Computed values

According to r²SCAN, Fe3Cu4In [No. 47] has a density of states at the Fermi level of 0.568 states/eV per atom, a spin polarisation near the Fermi level of -48.49 % and a largest spin moment on one atom of 2.876 μB.

At the HSE06 level, a nanosheet of RuFeBr6 (both in-plane lattice constants changed by +1.6%) (remark: doubtful) shows a magnetic moment of 0.50 μB per atom.